Simulation summary

Crystal	Symmetry	System	Method	Remark	Result
amorphous Al$_2$O$_3$ surface with OH at an areal density of 7.2 nm⁻²	-	F atom (in F2S; bonded to S; one of 2 alike) of reacted SF4 (split into F2OS (with O from the slab, with no bond to the surface), HF (with H from the slab, with no bond to the surface) and F (on Al)), at a coverage of 0.90/nm²	PBEsol ΔSCF on r2SCAN+rVV10 geometries	not checked against measurements; one small patch, and a learned potential made the glass; the surface is metastable, as it has a lower form; other products may be lower	F 1s binding energy shift relative to the average over inequivalent F atoms bonded to S in gas-phase SF$_4$ -1.92 eV
gaseous Rh(cod)	-	name: (1,5-cyclooctadiene)rhodium	binary-encounter-Bethe (BEB) theory on Hartree-Fock orbitals with an ωB97M-V threshold	not checked against measurements; Hartree-Fock's electronic state may differ from DFT's	total electron-impact ionization cross section Q$_{ion}$(50 eV) 25.0 Å²; total electron-impact ionization cross section Q$_{ion}$(70 eV) 26.3 Å²; total electron-impact ionization cross section Q$_{ion}$(100 eV) 25.6 Å²; total electron-impact ionization cross section Q$_{ion}$(200 eV) 20.4 Å²; total electron-impact ionization cross section Q$_{ion}$(500 eV) 12.0 Å²; total electron-impact ionization cross section Q$_{ion}$(1000 eV) 7.32 Å²
dissociative electron capture by gaseous GeH$_2$(C$_2$H$_4$) to give GeH(C$_2$H$_4$) + H⁻	-	-	r2SCAN-D4//ωB97X-D3(BJ)	not checked against measurements	thermochemical threshold at 0 K 2.14 eV
gas-phase reaction AlH2(dmap) → AlH2(CH3N(CH2)CH3) + CH3CHO	-	dmap: 1-dimethylamino-2-propoxide	rev-vdW-DF2//PBE0-D3(BJ)	the same calculation in ωB97M-V missed its lab check on main-group barriers; the saddle lies below the separated products	activation enthalpy ΔH‡ at 298 K, one step 224.5 kJ mol⁻¹
Ru (ruthenium)	P6$_3$/mmc	O interstitial defect, lowest-energy site, O coordinated by 4 Ru, O from H$_2$O with H$_2$ released	r2SCAN	this method missed its lab check on heats of solution	solution energy E$_{sol}$ excluding zero-point energy 3.64 eV; solution energy E$_{sol}$ including zero-point energy 3.46 eV
Rh2Si	Pnma	averaged over orientations, single crystal with fully diffuse surfaces	RPBE + a Boltzmann size-effect model	not checked against measurements; its bulk resistivity comes from a calculation that missed its lab check	line resistivity at 295 K (5 nm CD, aspect ratio 1) 89.7 μΩ cm; line resistivity at 295 K (10 nm CD, aspect ratio 1) 74.4 μΩ cm; line resistivity at 295 K (20 nm CD, aspect ratio 1) 67.0 μΩ cm; line resistivity at 295 K (50 nm CD, aspect ratio 1) 62.8 μΩ cm
isolated neutral Mn–Se diatomic system	-	lowest unrestricted SCF solution located	scalar-relativistic Hartree-Fock	unlike r2SCAN's	number of unpaired electrons (n$_α$ − n$_β$) at r = 0.25 Å 3; number of unpaired electrons (n$_α$ − n$_β$) at r = 1 Å 5
Al(C$_3$H$_6$NO$_3$)(H$_2$O)$_4$²⁺ (aq)	-	octahedral, singlet, ligand bound by 1 amine N and 1 carboxyl O, protonated at alcohol O; ligand, in any protonation state: L-serinate	ωB97M-V/SMD//B3LYP-D4 with no outer waters	-	energy of the highest occupied molecular orbital -10.559 eV; LUMO eigenvalue (state may have diffuse character) 0.351 eV; ΔG$_{solv}$ (implicit solvent) -997.8 kJ mol⁻¹; molecular dipole moment referenced to the center of mass 20.91 D
anatase TiO$_2$:Al,Cl (2 Al replacing Ti, 2 Cl replacing O, 8-formula-unit cell)	-	lowest-energy configuration in the search, zero-stress geometry, symmetry P$\bar{1}$, a ≤ b along the parent anatase axes	PBEsol on r2SCAN+rVV10 geometries	not checked against measurements	a-axis Born effective charge averaged over the Al atoms 3.74 e; average Born dynamical charge of Al along b 3.72 e; ⟨Z*$_{cc}$⟩ of Al 2.59 e; a-axis Born effective charge averaged over the Ti atoms 5.62 e; average Born dynamical charge of Ti along b 5.51 e; ⟨Z*$_{cc}$⟩ of Ti 4.07 e
c-silicon	-	defect pair of Al on a lattice site and a Fe interstitial defect, charge +1, spin 2, about Cs symmetry, nucleus: Si with 4 Si at 2.36 to 2.41 Å and 1 Fe at 2.73 Å, 2.73 Å from the atom with the most spin	DD-PBE0 on HSE06 geometries	the isotropic part lacks core polarization	isotropic hyperfine constant a(²⁹Si) -5.10 MHz; A$_{dip}$(²⁹Si) (A∥ = A$_{iso}$ + 2A_dip) -1.39 MHz
low-density amorphous structure of InGaZnO$_4$ at 4.75 grams per cubic centimetre	-	In atom (with a share of the trapped electrons; neighbours O at 2.17 and 2.22 Å; nearest metal Zn at 3.21 Å; 3.54 Å from the defect) at interstitial H (charge -1; as a hydroxyl; nearest metals Ga at 2.4 Å, Ga at 2.5 Å, Zn at 2.5 Å, Zn at 3.2 Å and In at 3.4 Å)	LAK ΔSCF on r2SCAN geometries	not checked against measurements; a learned potential made the glass; metals trap two of the electrons, and in HSE06 such forms are almost never as stable as charge +1; includes a lasting rearrangement of the glass; without the cell's charged background, about 0.2 eV higher per unit of positive charge	In 3d chemical shift in binding energy, referenced to the average of all In sites in the defect-free film -0.50 eV
clean (001)-oriented monoclinic HfO$_2$ surface	-	C atom (bonded to H and 2 C) of intact adsorbed acetylacetone (enol), at a coverage of 0.95/nm²	r2SCAN+rVV10	the surface is metastable, as it has a lower form; at best metastable, as a reacted form is lower; a bond of the surface opens	d(C–H) 1.08 Å; shortest C–C bond 1.34 Å; C-C bond length (max) 1.49 Å; height h above the top non-H atom of the adsorbate-free slab 2.1 Å
gas-phase dissociative ionization e⁻ + ZnEt2 → ZnEt + C2H5⁺ + 2 e⁻	-	-	B2GP-PLYP-D3(BJ)//ωB97X-D3(BJ)	not checked against measurements	thermochemical threshold at 0 K 10.81 eV
AlN (aluminum nitride)	P6$_3$mc	I$_1$ stacking fault on (0001), 2% in-plane biaxial compression	r2SCAN	-	excess volume per unit fault area, ΔV/A 0.023 Å; electron potential-energy step across the fault, towards the cation face -0.230 eV
dissociation step *CH$_3$NCH → *CH$_3$N + *CH on the (0001) facet of Co	-	-	optB88-vdW//rev-vdW-DF2	the same calculation in rev-vdW-DF2 missed its lab check; the barrier may be too low, as DFT didn't follow the whole path	barrier height from the adsorbed reactant to the transition state 0.93 eV
a-InGaZnO (In:Ga:Zn = 1:1:4)	-	O atom (bonded to 3 In and 1 Zn; 3.89 Å from the defect) at interstitial H (charge +1; as a hydroxyl; nearest metals Zn at 2.5 Å, Zn at 2.5 Å, In at 2.6 Å, Zn at 2.7 Å and In at 2.7 Å)	HSE06 on r2SCAN geometries	such values missed their lab check; a learned potential made the glass; includes a lasting rearrangement of the glass	NQCC C_Q for ¹⁷O -2.47 MHz
C$_2$F$_4$⁺ formation from gas-phase CHF$_2$CF$_2$ (e⁻ + CHF$_2$CF$_2$ → C$_2$F$_4$⁺ + H + 2e⁻)	-	parent molecule: 1,1,2,2-tetrafluoroethyl radical	CCSD(T)//ωB97X-D3(BJ)	not checked against measurements	thermochemical threshold at 0 K 12.16 eV
N on O's site in amorphous Ga-Zn oxide (Ga:Zn = 1:5)	-	at an O site originally bonded to Ga at 1.87 Å, Zn at 2.02 Å, Zn at 2.03 Å, Zn at 2.12 Å, Fermi level at the conduction band minimum, against ½N2 and ½O2	r2SCAN	a learned potential made the glass; not checked against measurements, and a related check on crystals missed; a single hole may be bound too weakly; one site in one model	E^f (q = 0) 4.56 eV
β-Si$_3$N$_4$(0001) surface terminated with 6.0 NH$_2$ and 6.0 NH per nm²	-	band of the antisymmetric N-H stretch of NH2 bonded to Mo (mixed with the antisymmetric N-H stretch of NH2 bonded to Si; one mode per cell) at the reacting site after the step N-MoF5* + NH3 → N-MoF4(NH2)* + HF (earlier: MoF6 binds at N-H and loses F as HF; one surface proton had also moved), cell area 1.5 nm²	r2SCAN+rVV10	the product may have lower forms	average length of the stretching bonds 1.011 Å; axial component of the bond's Cartesian interatomic force constant 42.4 eV/Å²
gaseous 1-ethylcyclopentadiene (EtCpH)	-	C atom (bonded to 3 H and C), in the isolated-molecule limit	PBEsol ΔSCF on r2SCAN+rVV10 geometries	-	C 1s BE (vs. E$_{vac}$, one-point calibration to experiment) 290.53 eV; carbon 1s core-electron binding energy shift (ΔCEBE) from C bonded to 4 H in gaseous CH$_4$ -0.31 eV
BN (boron nitride)	F$\bar{4}$3m	N vacancy at the coherent (111) twin boundary, rotation-type twin, total supercell charge +1	HSE06 on r2SCAN geometries	not checked against measurements	dopant segregation energy at the site closest to the fault plane, taken from the side of the polar fault with the lower dopant energy, negative values meaning segregation is favored 0.175 eV; dopant segregation energy at the most favorable site near the fault, taken from the side of the polar fault with the lower dopant energy, negative values meaning segregation is favored 0.045 eV
Sr(C5Me5)2 adsorbed on bare Cu(111)	-	intact molecule, surface coverage 0.67 nm^-2	rev-vdW-DF2	the same calculation in r2SCAN+rVV10 missed its lab check	binding energy to the surface (negative if bound) -1.19 eV
amorphous oxide of Ga and Zn in the atomic ratio 5:1	-	O atom (bonded to 3 Ga; 3.44 Å from the defect) at interstitial H (charge +1; as a hydroxyl; nearest metals Ga at 2.5 Å, Ga at 2.5 Å, Zn at 2.6 Å, Zn at 2.9 Å and Ga at 3.1 Å)	r2SCAN	such values missed their lab check; a learned potential made the glass	NQCC C_Q for ¹⁷O 5.94 MHz; quadrupolar asymmetry 0.26
an O vacancy near the interface of amorphous Al2O3 on amorphous SiO2	-	0.6 Å into the amorphous Al2O3 from interface 1, total charge 0, reaction: the O vacancy + H2 → 2 H on its cations	HISS	one path at one site in one model; not checked against measurements	E$_{IS}$ relative to neutral site + H$_2$(g) 0.70 eV; energy of the transition state with respect to the neutral site plus free H$_2$ 1.55 eV; energy change from the isolated neutral site and gaseous H$_2$ to the final state -0.49 eV